First-principles data

## Be (P63/mmc)
DFT-r2SCAN results
e-ph resistivity at 300 K (I ∥ c): 3.929 μΩ-cm
electron-phonon coupling parameter: 0.164
electron MFP at 300 K: 68.76 nm
measured: resistivity = 4.31 μΩ cm (single crystal, along c, 293 K, 99.99 wt% pure), electron–phonon coupling constant = 0.24 (crystalline state)

## fcc Ca (Fm-3m), +2% biaxial strain parallel to (111), zero out-of-plane strain
DFT-r2SCAN results
remark: doubtful
e-ph resistivity at 300 K (I ∥ c): 5.222 μΩ-cm
electron-phonon coupling parameter: 0.125
measured: unstrained Ca (Fm-3m): resistivity = 3.45 μΩ cm (given as electrical conductivity)